DFT results

Compound  Symmetry  System  Theory  Remark  Result
IrSiTa  F-43m, no. 216  -2.25% biaxial strain in the (001) plane, other dimensions held  WC  -  calculated band-gap energy 0.62 eV
Co3NiV2  Cmmm, no. 65  at 2.5 GPa  GGA-PBEsol  without LO-TO splitting  highest optical phonon frequency at Γ 317 cm-1